Calculated properties

compound  space group  theory  result
HfZr2Se6  P-3m1, No. 164  the study of doping limits (r2SCAN+rVV10, against HSE06's band edges)  n-type doping limit (E_CBM − E_F) -1.69 eV
SnGeO4  Cmmm  the study of doping limits (r2SCAN, against HSE06's band edges)  n-type doping limit (E_CBM − E_F) -1.84 eV; lowest Fermi level attainable by p-type doping, referenced to the VBM 0.89 eV
tetraindium triselenide  Pnnm, No. 58  the study of doping limits (r2SCAN, against HSE06's band edges)  n-type doping limit (E_CBM − E_F) -0.16 eV; lowest Fermi level attainable by p-type doping, referenced to the VBM 0.39 eV
Ba2Sn3O8  C2/m, No. 12  the study of doping limits (r2SCAN, against HSE06's band edges)  n-type doping limit (E_CBM − E_F) -0.51 eV; lowest Fermi level attainable by p-type doping, referenced to the VBM 0.99 eV
Ag2MoO4  Fd-3m  the study of doping limits (r2SCAN, against HSE06's band edges)  n-type doping limit (E_CBM − E_F) 1.65 eV
CuGaTeS  Cc, No. 9  the study of doping limits (r2SCAN, against HSE06's band edges)  n-type doping limit (E_CBM − E_F) 0.64 eV; lowest Fermi level attainable by p-type doping, referenced to the VBM -0.23 eV
stannite CCdTS  -  the study of doping limits (r2SCAN, against HSE06's band edges)  n-type doping limit (E_CBM − E_F) 0.22 eV; lowest Fermi level attainable by p-type doping, referenced to the VBM 0.20 eV
Ag2HgSnTeSe3  P1, No. 1  the study of doping limits (r2SCAN+rVV10, against HSE06's band edges)  n-type doping limit (E_CBM − E_F) 0.06 eV